First-principles data

1. Pt2CoAl2 in I4/mmm: optB86b-vdW (remark: doubtful: it includes the strain energy of another functional's geometry) formation energy -0.5 eV/atom
2. SrPbCu₄O₆ in C2/m, No. 12: SevenNet-0 (machine-learned potential) formation energy -1.0 eV/atom
3. BaAuCdGe₂ in I4̄m2, No. 119: LAK (remark: doubtful: it includes the strain energy of another functional's geometry) formation energy -0.4 eV/atom
4. VSiC₂ in R3m, No. 160: rSCAN formation energy 0.0 eV/atom
5. Hf₄CoGa₃ in Pmm2, No. 25: r2SCAN formation energy -0.5 eV/atom
6. Si3NbO8 in Cmmm: PBEsol formation energy -2.1 eV/atom
7. BaGa₂In₂O₇ in R32, No. 155: LAK (remark: doubtful: it includes the strain energy of another functional's geometry) formation energy -2.0 eV/atom
8. ordered Cs₀.₅Li₀.₅O in C2/c, No. 15: SevenNet-l3i5 (machine-learned potential) (remark: doubtful: it relaxed to a cell whose proportions differ from the given one's by over 8%) formation energy -1.2 eV/atom
9. MoMn₃Te₄ in P4̄3m, No. 215: SOGGA (remark: doubtful) formation energy 0.1 eV/atom
10. LaCo₂Ga₂ in P4/nmm, No. 129: HSE06 formation energy -0.1 eV/atom
11. Mo₂Co₃Ni₃ in P6̄m2, No. 187: PBEsol formation energy -0.1 eV/atom
12. HgInSbSe in R3m, No. 160: WC formation energy -0.2 eV/atom
13. PbTe₃ in P4/nmm, No. 129: LDA (remark: doubtful: it includes the strain energy of another functional's geometry) formation energy -0.1 eV/atom
14. ordered Mg₀.₅Cd₀.₅CN₂ in R3̄m, No. 166: PET-OMat-S (machine-learned potential) formation energy -0.3 eV/atom
15. ordered Ba₀.₅Sr₀.₅In in R3m, No. 160: r2SCAN+SOC formation energy -0.5 eV/atom
16. HgS (mercury sulfide) in P6₃/mmc, No. 194: MS0 (remark: doubtful: it relaxed to a cell whose proportions differ from the given one's by over 8%) formation energy -0.1 eV/atom [observed: HgS (phase not stated): formation enthalpy -58.2 kJ/mol (298 K)]
17. LaBi₂ in Cmmm, No. 65: SG4 (remark: doubtful: it includes the strain energy of another functional's geometry) formation energy -0.8 eV/atom
18. Cr2AlC MAX phase in P63/mmc: SevenNet-0 (machine-learned potential) formation energy -0.3 eV/atom
19. In2B3N3P2 in R3m: rev-vdW-DF2 formation energy 0.1 eV/atom
20. VHfS2Se2 in C2/m: rev-vdW-DF2 formation energy -1.2 eV/atom
21. W₃Al in P4/mmm, No. 123: MS2 (remark: doubtful: it includes the strain energy of another functional's geometry) formation energy 0.2 eV/atom
22. Ti₂InN in R3m, No. 160: optPBE-vdW formation energy -1.1 eV/atom
23. CrPt₆Sb in P4/mmm, No. 123: optPBE-vdW (remark: doubtful: it includes the strain energy of another functional's geometry) formation energy -0.1 eV/atom
24. Sc₄BSb₂ in I4/mmm, No. 139: PBEsol formation energy -0.8 eV/atom
25. AgAuNiSn in P3m1, No. 156: PBEsol formation energy 0.1 eV/atom
26. WMo2Ru3 in P-6m2: r2SCAN formation energy 0.1 eV/atom
27. LaCoPtSi₂ in P4/nmm, No. 129: SevenNet-l3i5 (machine-learned potential) formation energy -0.9 eV/atom
28. LaYFe₂CSi₂ in Cm, No. 8: PBEsol formation energy -0.7 eV/atom
29. Mg4CoSTe4 in I-4: AM05 (remark: doubtful: it includes the strain energy of another functional's geometry) formation energy -0.6 eV/atom
30. Nb₂Mo₂AgCu₃ in P4mm, No. 99: PBEsol formation energy 0.2 eV/atom
31. WPd in P4/nmm, No. 129: SCAN formation energy 0.1 eV/atom
32. CH8N4O4Se in P-1: optB88-vdW (remark: doubtful: it includes the strain energy of another functional's geometry) formation energy -0.4 eV/atom